Calculated properties

BaN3Br (P21/m) by HSE => average distance between Br and its 16 nearest neighbours 3.568 Å